First-principles data

compound & space group & case & method & WF [eV] \\
\hline
Hf$_5$TaC$_6$ & - & (010)-oriented film, approx. thickness: 15 Å, orientation: {110} (parent cubic basis), substitution: Ge for outermost C & hybrid DFT (HSE06) & 4.91 \\
LaScSe$_2$ & R$\bar{3}$m, no. 166 & (11$\bar{2}$0) surface plane, thickness t = 15.9 Å & DFT (LDA) & 3.04 \\
V2RhPt3 & Pmm2 & (110) surface, 8.7 Å film & SG4 & 4.97 \\
Ni$_2$SnSb & - & (010)-oriented film, thickness ≈ 10 Å, indices referred to the ordered cell, Au substituted for the outermost Sn & DFT (PBEsol) & 4.83 \\